Simulation summary

## TiGeSi (space group No. 43)
r²SCAN results
formation energy per atom: -0.4 eV per atom

## Au2Bi3 (space group No. 11)
r2SCAN+rVV10 results
formation energy per atom: 0.0 eV per atom